Calculated properties

Within r²SCAN, interstitial O at the coincidence interface of RhAl(110) with O-terminated α-quartz SiO2(0001) (one solute atom per 1.25 nm², with SiO₂ strained 0.9% and -1.1% to fit a 10:6 surface-cell match at 0° rotation) (remark: not checked against measurements; an idealized interface, with no sites tried inside the SiO2; the partner has distorted; the conductor would break within itself first; the fracture surfaces are metastable; the bare oxygen-rich face may have a lower form) is found to have an energy to move a solute from an interstitial site in bulk RhAl to the RhAl fracture surface (negative if bound) of -3.71 eV.